monoclinic Bi6HfO8(PO4)2 (C2, no. 5) was studied in r2SCAN shifted to the HSE06 gap, where its long-wavelength limit of the optical refractive index n∞ equals 2.12, its electronic contribution to the dielectric constant equals 4.51, its real part of the complex refractive index at 589 nm equals 2.18, its Δn (long-wavelength limit) equals 0.076, its refractive-index anisotropy at 589 nm equals 0.084 and its reciprocal dispersive power equals 28.
K2Cd2O3 (P21/c) was studied in DFT (r2SCAN), where its hole effective mass along the b axis equals 1.1 m_e, its hole mass 9° off the bc-plane normal equals 1.4 m_e and its effective mass of holes at 9° to the c-axis equals 3.3 m_e.
hexagonal intermetallic La3IrAl3Sn2 (P-62m, no. 189) was studied in DFT (r2SCAN), where its average volume per atom equals 25 A^3/atom.
Within r2SCAN+rVV10, orthorhombic KAg3Cl6 (potassium silver chloride) (Cmmm, no. 65) is found to have an average volume per atom of 25 A^3/atom.
monoclinic Na2CaPd2O6 (sodium calcium palladium oxide) (C2/m, no. 12) was studied in r2SCAN shifted to the HSE06 gap, where its photon energy at which the direct absorption coefficient reaches 1 μm⁻¹ equals 2.86 eV, its calculated E_onset − Eg equals 0.24 eV, its photon energy at which the direct absorption coefficient reaches 10 μm⁻¹ equals 3.01 eV, its absorption coefficient at 589 nm from direct transitions equals 0.00 per μm and its ideal PCE at 0.5 μm absorber thickness (direct transitions only) equals 5.7 %.
CsAgPmCl5 (C2/c) was studied in r2SCAN+rVV10, where its distance between the nearest silver and chlorine atoms equals 2.59 Å, its distance between the nearest promethium and chlorine atoms equals 2.70 Å and its distance between the nearest cesium and chlorine atoms equals 3.39 Å.
Within DFT (r2SCAN), the 237Np Mössbauer spectrum of YNpO4(OH)2 (P-1) is found to have a Np IS vs. NpAl2 of -81 mm/s, a Np quadrupole coupling constant of -125.08 mm/s, an electric field gradient (EFG) Vzz at neptunium nuclei of -63.9 ×10²¹ V/m² and a Np quadrupolar asymmetry parameter ηQ of 0.38.
orthorhombic intermetallic VMo2Al (Ama2, no. 40) was studied in DFT (r2SCAN), where its distance between the nearest vanadium and molybdenum atoms equals 2.43 Å, its Mo–Mo nearest-neighbor distance equals 2.47 Å and its distance between the nearest vanadium and aluminum atoms equals 2.70 Å.
Within r2SCAN+rVV10, rhombohedral Y8Sn3Te4Se (R-3m, no. 166) is found to have a spectral reflectance R(λ) at 450 nm of 33 %, a spectral reflectance R(λ) at 550 nm of 36 %, a spectral reflectance R(λ) at 633 nm of 36 % and a spectral reflectance R(λ) at 650 nm of 36 %.
monoclinic Sr3Fe2WO9 (strontium iron tungsten oxide) (C2/m, no. 12) was studied in r2SCAN+U, where its absolute value of the spin moment μS at the Fe site (SOC included) equals 3.89 μ_B.
monoclinic BiP2O7 (P2_1, no. 4) was studied in DFT (r2SCAN), where its Bi-6s N(EF) per eV per Bi atom equals 0.67, its Bi-6p N(EF) per eV per Bi atom equals 0.019, its P-3p N(EF) per eV per P atom equals 0.025 and its O-2p N(EF) per eV per O atom equals 0.27.
hexagonal TiPtP (titanium platinum phosphide) (P-62m, no. 189) was studied in DFT (r2SCAN), where its free-carrier plasma energy without interband screening equals 2.61 eV, its minimum unscreened ħω_p over polarizations equals 2.52 eV, its lowest-energy plasmon equals 21.25 eV, its solar absorptivity of the opaque material equals 48 %, its T_lum (film thickness 10 nm) equals 22 % and its width of the hyperbolic region equals 0.00 eV.